Simulation summary

compound  symmetry  method  result
Y₄Al₃Si  Imm2  r2SCAN  field gradient Vzz (Si) -0.68 ×10²¹ V/m²; field gradient's asymmetry (Si) 0.38
Ta₃MnAl₂C  Fd3̄m  r2SCAN  field gradient Vzz (C) -0.44 ×10²¹ V/m²; field gradient's asymmetry (C) 0.00
TlMnSe₂  R3̄m  r2SCAN  field gradient Vzz (Se) 0.08 ×10²¹ V/m²; field gradient's asymmetry (Se) 0.00
NaSr2PuTe4  P2/m  r²SCAN+rVV10  field gradient Vzz (Na) 0.117 ×10²¹ V/m²; field gradient's asymmetry (Na) 0.18; quadrupole coupling size (Na) 0.294 MHz; highest NQR line (Na) 0.148 MHz
HoBe13  Fm-3c  r2SCAN  field gradient Vzz (Ho) 0.00 ×10²¹ V/m²
LaSbO₂Se  Cmcm  r2SCAN  field gradient Vzz (Se) 1.89 ×10²¹ V/m²; field gradient's asymmetry (Se) 0.64
K₂Li₃FeO₄  P2₁/c  r²SCAN+U  field gradient Vzz (Fe) 3.63 ×10²¹ V/m²; field gradient's asymmetry (Fe) 0.31
Pt₈Ga₂Sn  C2/m  r2SCAN  field gradient Vzz (Ga) 4.52 ×10²¹ V/m²; field gradient's asymmetry (Ga) 0.89; quadrupole coupling size (Ga) 18.7 MHz; highest NQR line (Ga) 10.5 MHz; field gradient Vzz (Sn) -15.9 ×10²¹ V/m²; field gradient's asymmetry (Sn) 0.70